Simulation summary

adsorbate-free Ru (0001) facet, surface Ru atom (bonded to H and 9 Ru, and to Si of the adsorbate; 0.1 Å above the adsorbate-free surface's top heavy atom; one of 2 alike) beside reacted SiH3 (split into SiH (on Ru) and 2 × H (on Ru)), surface coverage 0.99 nm⁻² | PBEsol ΔSCF on r²SCAN+rVV10 geometries (remark: its lab check passed, but had no case like this; other products may be lower) | E_B(Ru 3d5/2) (E_F = 0, calibrated to one experimental line) 279.62 eV | E_B(Ru 3d5/2) − E_B(substrate Ru 3d5/2) -0.37 eV